* amorphous Sn₀.₅₁Ga₀.₂₇Si₀.₁₂Zn₀.₁O₁.₇₆₅: r2SCAN with HSE06's shift (remark: a learned potential made the glass) optical constant n at 633 nm 1.950
* amorphous Si₀.₄₆Ge₀.₂₂Al₀.₁₆Zr₀.₁₆O₁.₉₂: DFT (r2SCAN) (remark: a learned potential made the glass) static dielectric constant 6.19
* amorphous Si₀.₈₅Al₀.₁₅O₁.₉₂₅: DFT (r2SCAN) (remark: a learned potential made the glass) static dielectric constant 4.20
* amorphous Si₀.₄₇Hf₀.₃₂Y₀.₂₁O₁.₈₉₅: r2SCAN with HSE06's shift (remark: a learned potential made the glass) calculated E_g (Tauc) 6.02 eV, optical constant n at 633 nm 1.777